DFT results

- Zn2Sn2C3 (R3m): SevenNet-l3i5 (machine-learned potential) softest optical mode frequency at q = 0 (negative if unstable) -35.86 cm-1
- ordered In0.5Al0.5P (R3m), under biaxial strain of -2% in the (0001) plane: vdW-DF-cx orientationally averaged effective hole mass (harmonic average) 0.299 m_0